Q: What does MEAM (force field) give for aluminum nitride (AlN) (uniaxial strain ε = +2% along [0001])?
A: The ΔE vs. the undeformed cell is 3.196 meV/atom and the uniaxial normal stress (compression negative) is 5.018 GPa.

Q: What does PET-OMat-S (machine-learned potential) give for Zr₂GeSiO₈ (I4̄, tetragonal) ((110) in-plane biaxial strain of +3%)?
A: The V/N is 10.8 Å³/atom.

Q: What does DFT (PBEsol) give for Ni₃Au₃Sn₂ (Amm2, orthorhombic)?
A: The enthalpy of formation is -0.02 eV/atom.

Q: What does r2SCAN meta-GGA give for Hf₂ZrV₂O₁₀ (R3m, rhombohedral)?
A: The calculated band gap E_g is 0.00 eV.